## KCN (Cc), under 1 GPa pressure
GGA-PBEsol results
volume: 20.9 Å³/atom

## C$_{5}$H$_{4}$N$_{2}$O$_{3}$Se$_{2}$ (P-1)
HSE06+D3 results
volume: 12.1 Å³/atom

## LiSbSe$_{2}$ (R-3m)
DFT-LDA results
elastic constant C13: 30.83 GPa
elastic constant C33: 70.19 GPa
elastic constant C44: 31.71 GPa
Poisson's ratio (Hill average): 0.244
longitudinal speed of sound in a polycrystal: 4.081 km/s
transverse speed of sound in a polycrystal: 2.375 km/s

## PbB$_{2}$O$_{4}$ (Cccm)
r²SCAN results
formation energy: -2.17 eV/atom
experiment: PbB2O4 (phase not stated): formation enthalpy = -1550 kJ/mol

## Zn$_{2}$Cd$_{4}$S$_{3}$Te$_{3}$ (Cm), ε$_{biax}$ = -0.5% in the (001) plane
Stillinger-Weber (force field) results
volume: 26.9 Å³/atom

## silver gold tin oxide (AgAuSnO$_{2}$) (C2/c)
HSE results
computed band gap: 1.59 eV

## BaSiF$_{6}$ (Fm-3m)
PET-MAD-S 1.6 (machine-learned potential) results
lowest optical phonon at the zone centre (negative if imaginary): -48.51 cm⁻¹

## zinc aluminum gallium oxide (Zn$_{4}$AlGaO$_{7}$) (P6$_{3}$/mmc)
BLYP results
computed band gap: 1.45 eV

## Hg$_{4}$PbSeTe$_{4}$ (Imm2)
r2SCAN-L results
formation energy: -0.16 eV/atom

## ZrGeO$_{4}$ (I-4m2)
r²SCAN results
formation energy: -2.63 eV/atom

## manganese copper oxide (Mn$_{7}$CuO$_{8}$) (P4/mmm)
HISS results
remark: not the ground state
density of states within about 0.4 eV of the Fermi level: 0.077 states/eV per atom
spin polarisation near the Fermi level: 63.73 %
largest spin moment on one atom: 4.473 μB

## rubidium tantalum bromide (Rb$_{2}$TaBr$_{6}$) (Fm-3m)
WC results
volume: 31.3 Å³/atom

## Zr3VC3N (R3m)
r²SCAN results
density of states within about 0.2 eV of the Fermi level: 0.214 states/eV per atom

## NbNi2Al3 (P4/mmm)
SCAN results
density of states within about 0.2 eV of the Fermi level: 0.395 states/eV per atom

## MoAu$_{3}$ intermetallic (Pmmn)
GGA-PBEsol results
remark: doubtful
refractive index at 589 nm: 3.517
refractive index at 193 nm: 1.358
extinction coefficient at 193 nm: 2.197

## hafnium zirconium tin selenide (Hf$_{2}$ZrSn$_{2}$Se$_{10}$) (P-3m1), ε$_{biax}$ = -1% in the (0001) plane
PET-MAD-S 1.6+D3(BJ) (machine-learned potential) results
energy relative to the unstrained cell: 2.131 meV/atom
mean in-plane stress, positive in tension: -1.364 GPa